First-principles data

| Formula | Symmetry | Theory | Theoretical least direct gap by G0W0 with spin-orbit coupling [eV] | Theoretical excess of the least direct gap over the band gap by G0W0 with spin-orbit coupling [eV] |
|---|---|---|---|---|
| As3 Cd2 Ge2 P1 | C2, #5 | G0W0@r²SCAN (with r²SCAN's spin-orbit coupling added) | 0.64 | 0.00 |
| galena (PbS) | Fm-3m | G0W0@r²SCAN (with r²SCAN's spin-orbit coupling added) | 0.42 | 0.00 |
| O5 V2 | Pnma, #62 | G0W0@r²SCAN | 3.94 | 0.16 |
| Ag5 Au3 S4 | P1, #1 | G0W0@r²SCAN (with r²SCAN's spin-orbit coupling added) | 1.85 | 0.04 |
| ordered In$_{1.5}$Ga$_{0.5}$O$_{3}$ | Ia$\bar{3}$, #206 | G0W0@r²SCAN (with r²SCAN's spin-orbit coupling added) | 3.14 | 0.07 |
| sinhalite (MgAlBO$_{4}$) | - | G0W0@r²SCAN | 10.14 | 0.06 |
| spinel MgGa$_{2}$O$_{4}$ | - | G0W0@r²SCAN (with r²SCAN's spin-orbit coupling added) | 6.00 | 0.00 |
| Cd2Zn2TeSe3 | C2 | G0W0@r²SCAN (with r²SCAN's spin-orbit coupling added) | 1.79 | 0.00 |
| Bi1 K3 Se3 | P2$_{1}$3, #198 | G0W0@r²SCAN (with r²SCAN's spin-orbit coupling added) | 3.24 | 0.03 |
| clinopyroxene ZnSiO3 | C2/c | G0W0@r²SCAN (with r²SCAN's spin-orbit coupling added) | 6.84 | 0.23 |
| Bi1 La1 O6 Sr2 | P2$_{1}$/c, #14 | G0W0@r²SCAN (with r²SCAN's spin-orbit coupling added) | 4.35 | 0.36 |
| sphalerite (ZnS) | - | G0W0@r²SCAN (with r²SCAN's spin-orbit coupling added) | 3.72 | 0.00 |
| Ga2 P4 Sn1 Zn1 | I$\bar{4}$2m, #121 | G0W0@r²SCAN (with r²SCAN's spin-orbit coupling added) | 2.14 | 0.00 |
| Mg2Al2S5 | P-3m1 | G0W0@r²SCAN | 4.04 | 0.16 |
| Bi2 O6 S1 | C2/c, #15 | G0W0@r²SCAN (with r²SCAN's spin-orbit coupling added) | 4.35 | 0.40 |
| ordered CdTe$_{0.75}$Se$_{0.25}$ | Pmm2, #25 | G0W0@r²SCAN (with r²SCAN's spin-orbit coupling added) | 1.39 | 0.00 |
| chalcopyrite MgSiP$_{2}$ | - | G0W0@r²SCAN | 2.34 | 0.00 |
| C4 Fe1 K2 O4 | Fddd, #70 | G0W0@r²SCAN | 5.88 | 0.06 |
| Ca3 O5 Si1 | P6$_{3}$mc, #186 | G0W0@r²SCAN | 5.28 | 0.00 |
| As1 Cs2 Te3 | P2$_{1}$/c, #14 | G0W0@r²SCAN (with r²SCAN's spin-orbit coupling added) | 1.83 | 0.09 |
| Bi1 Nb1 O8 Zr2 | P$\bar{1}$, #2 | G0W0@r²SCAN (with r²SCAN's spin-orbit coupling added) | 4.41 | 0.17 |
| In2 P4 Sn1 Zn1 | I$\bar{4}$2m, #121 | G0W0@r²SCAN (with r²SCAN's spin-orbit coupling added) | 1.45 | 0.00 |
| C1 Ga3 N3 Si1 | Pm, #6 | G0W0@r²SCAN (with r²SCAN's spin-orbit coupling added) | 4.16 | 0.00 |
| Ag2 Ge1 K2 S4 | Fddd, #70 | G0W0@r²SCAN (with r²SCAN's spin-orbit coupling added) | 3.21 | 0.00 |
| O6 Pb3 Ti1 | Cmc2$_{1}$, #36 | G0W0@r²SCAN (with r²SCAN's spin-orbit coupling added) | 2.40 | 0.21 |
| TlIn5Se7 | P21/m | G0W0@r²SCAN (with r²SCAN's spin-orbit coupling added) | 0.95 | 0.00 |
| O8 Sn1 Ti3 | Immm, #71 | G0W0@r²SCAN (with r²SCAN's spin-orbit coupling added) | 3.46 | 0.00 |
| O5 Si1 W1 | P4/n, #85 | G0W0@r²SCAN (with r²SCAN's spin-orbit coupling added) | 5.54 | 0.29 |
| ordered Ga$_{0.2}$Al$_{0.8}$Sb | Imm2, #44 | G0W0@r²SCAN (with r²SCAN's spin-orbit coupling added) | 1.80 | 0.23 |
| ordered Hg$_{0.5}$Cd$_{0.5}$O | C2/m, #12 | G0W0@r²SCAN (with r²SCAN's spin-orbit coupling added) | 2.14 | 0.02 |
| Hf1 K4 Se4 | P4$_{2}$/nmc, #137 | G0W0@r²SCAN (with r²SCAN's spin-orbit coupling added) | 4.61 | 0.00 |
| Ag2 Ga2 S1 Te3 | C2, #5 | G0W0@r²SCAN (with r²SCAN's spin-orbit coupling added) | 1.38 | 0.00 |